First-principles data

- In4C in #221: r2SCAN formation energy 0.73 eV/atom
- GeTeS in #24: r2SCAN+rVV10 mean atomic volume 29.2 Å^3/atom
- Li2AgF6 in C2/m: r2SCAN mean atomic volume 10.6 Å^3/atom
- CrCoIrPdPtZn3 in P4mm: r2SCAN formation energy -0.32 eV/atom
- Sr2Nb2O5 in #139: r2SCAN mean atomic volume 14.2 Å^3/atom
- Hf4Nb2Fe7 in R-3m, double counting: fixed, bands: r2scan, kelvin: 600: r2SCAN+DMFT at 600 K with a fixed double counting DMFT magnetic-ion character of the band-edge states (lesser of the two edge values, 0 if there is no gap or a broad band defines it) 0.00 %
- LaRhB in P4/nmm: r2SCAN formation energy -0.59 eV/atom
- MnFeZr2O5N in #157: r2SCAN+U elastic shear modulus 70 GPa, Young's modulus of elasticity 187 GPa
- Ni2Cu3Cd4Zn3 in #38: r2SCAN+rVV10 density 9.23 g cm⁻³, signed distance to the hull of all other phases (positive above) 23 meV per atom, cohesive energy E_c 2.81 eV/atom, total DOS at the Fermi energy 0.30 per eV per atom
- InSb in R-3m: r2SCAN+rVV10 density 5.61 g cm⁻³, signed distance to the hull of all other phases (positive above) 101 meV per atom, cohesive energy E_c 2.82 eV/atom; vs measured: InSb (F-43m): cohesive energy 542 kJ/mol (heats of formation); InSb (zincblende, F-43m): density 5780 kg/m³ (298 K)
- Cu5TeS4 in P-3m1: PET-MAD, harmonic, on a structure that the potential relaxed and DFT didn't wavenumber of the lowest-lying q = 0 optical phonon computed with an ML potential (negative for an unstable mode) 17 cm-1, MLIP highest zone-center phonon frequency without the non-analytical correction 445 cm-1, lowest cell-doubling zone-boundary phonon frequency (MLIP, imaginary modes shown as negative) 9 cm-1, MLIP minimum phonon frequency ω_min (negative if imaginary, otherwise 0) 0 cm-1, phonon ω_max (MLIP) 445 cm-1, mean phonon frequency ⟨ω⟩ (MLIP) 184 cm-1
- SnGe2Sb in #11: r2SCAN+rVV10 net magnetic moment μ 0.00 μ_B/atom
- Ba2V5As5 in #87: r2SCAN site magnetic moment (max.) 1.36 μB, spontaneous magnetization 0.00 T, abs(P(E_F)) 0.00 %
- SrIr5Ge3 in #63: r2SCAN net magnetic moment μ 0.00 μ_B/atom
- TlGaSe2 in C2/c: r2SCAN+rVV10 calculated smallest valence-to-conduction band separation at the same k-point 1.71 eV
- LaTh3Cr8Si8 in #123: r2SCAN site magnetic moment (max.) 3.02 μB, spontaneous magnetization 0.00 T, abs(P(E_F)) 0.00 %, energy gain of the FM state over the most stable alternative spin configuration -345 meV per magnetic atom
- Hf2SnO6 in #136: r2SCAN+rVV10 net magnetic moment μ 0.00 μ_B/atom
- VCo3Be2 in #51: r2SCAN mean atomic volume 9.7 Å^3/atom
- Cu3NiO4 in Pmma: r2SCAN+U net magnetic moment μ 0.00 μ_B/atom
- Nb3Fe3S in Fd-3m: a learned potential, on a structure that the potential relaxed and DFT didn't MLIP-relaxed volume (no DFT relaxation) 15.03 Å^3/atom, E_f (MLIP energy and geometry, not DFT-relaxed) -0.255 eV/atom, ΔE_MLIP vs. competing phases (MLIP-relaxed, not DFT-relaxed) 119 meV per atom
- Co2ClF3 in P2/m: r2SCAN+U+rVV10 net magnetic moment μ 0.00 μ_B/atom
- antimony selenide iodide in #62: r2SCAN+rVV10 bulk modulus 21 GPa
- Fe2F7 in #148: r2SCAN+U density 3.43 g cm⁻³
- In8SbAs7 in F-43m: r2SCAN+rVV10 density 5.62 g cm⁻³, signed distance to the hull of all other phases (positive above) 12 meV per atom, cohesive energy E_c 3.17 eV/atom, total DOS at the Fermi energy 0.00 per eV per atom